r²SCAN predicts that AlAs (F-43m) with Se on 1.56% of the As sites (3.4×10²⁰ cm⁻³) (periodic array of neutral dopants, at the undoped r2SCAN lattice, no spin-orbit coupling) (remark: the same calculation in HSE06 missed its lab check) has a calculated change in the band gap (undoped host with as many electrons in jellium) of -0.005 eV, an optical effective mass (undoped host with as many electrons in jellium) of 0.376 m_e and a unscreened plasma energy (undoped host with as many electrons in jellium) of 1.12 eV.

r²SCAN predicts that ZnTe (F-43m) with a substitutional aluminum concentration of 1.1×10²¹ cm⁻³ (6.25% of the zinc sublattice) (neutral dopants in a periodic supercell, lattice constants fixed at the undoped r2SCAN+rVV10 values, without SOC) (remark: the same calculation in HSE06 missed its lab check) has a calculated change in the band gap (undoped host with as many electrons in jellium) of -0.015 eV.